Computed values

RPBE gives a (110)-oriented VMo2O6 surface (space group P4_2/mnm, no. 136) a RPBE-calculated hydrogen adsorption energy ΔE_H* of -0.38 eV.

RPBE predicts that a (201)-oriented Mg3Si2 surface (space group P4/mbm, no. 127) has a RPBE-calculated hydrogen adsorption energy ΔE_H* of -0.17 eV.

RPBE gives the (001) surface of V24Si24SbAs22Te (space group P4mm) a RPBE-calculated hydrogen adsorption energy ΔE_H* of 0.03 eV, a *OH adsorption energy ΔE from RPBE of 0.35 eV and an energy of adsorption of H minus that of OH using the Hammer–Hansen–Nørskov revised PBE (RPBE) functional of -0.33 eV.

RPBE predicts that a (111)-oriented L12-ordered CoPd3 surface has a RPBE-calculated hydrogen adsorption energy ΔE_H* of -0.29 eV, a *OH adsorption energy ΔE from RPBE of 0.38 eV and an energy of adsorption of H minus that of OH using the Hammer–Hansen–Nørskov revised PBE (RPBE) functional of -0.66 eV.

RPBE predicts that the (001) surface of NbGeSb (space group P4/nmm) has a RPBE-calculated hydrogen adsorption energy ΔE_H* of 0.31 eV, a *CH3 adsorption energy ΔE from RPBE of 0.82 eV and an energy of adsorption of H minus that of CH3 using the Hammer–Hansen–Nørskov revised PBE (RPBE) functional of -0.50 eV.

RPBE gives a (11-21)-oriented TiCuSi surface (space group P-62m, no. 189) a RPBE-calculated hydrogen adsorption energy ΔE_H* of -0.78 eV.

RPBE predicts that a (01-12)-oriented corundum-type V2O3 surface (space group R-3c, no. 167) has a RPBE-calculated hydrogen adsorption energy ΔE_H* of 0.37 eV.

RPBE predicts that the (31-2) surface of Pd6AuAl (space group C2/m) has a RPBE-calculated hydrogen adsorption energy ΔE_H* of -0.38 eV, a *OH adsorption energy ΔE from RPBE of 0.03 eV and an energy of adsorption of H minus that of OH using the Hammer–Hansen–Nørskov revised PBE (RPBE) functional of -0.41 eV.

RPBE predicts that a (100)-oriented Hf7TaC8 surface (space group Fm-3m, no. 225) (slab: large) has a RPBE-calculated hydrogen adsorption energy ΔE_H* of -0.30 eV.

RPBE gives a (001)-oriented KSrRh3PtBi4 surface (space group P4/nmm, no. 129) (remark: relaxed again to a volume 10% larger than its try's) a RPBE-calculated hydrogen adsorption energy ΔE_H* of 0.20 eV, a RPBE-calculated sulfur adsorption energy ΔE_S* of -0.30 eV and a difference in energy of adsorption (H minus S) at the GGA-RPBE level of 0.49 eV.

RPBE gives a (100)-oriented η-Ta2N3 surface (space group Pnma, no. 62) a RPBE-calculated hydrogen adsorption energy ΔE_H* of -0.90 eV.

RPBE gives the (11-20) surface of MgPd3TlSb (space group P3m1) a RPBE-calculated hydrogen adsorption energy ΔE_H* of -0.04 eV, a *OH adsorption energy ΔE from RPBE of -0.28 eV and an energy of adsorption of H minus that of OH using the Hammer–Hansen–Nørskov revised PBE (RPBE) functional of 0.23 eV.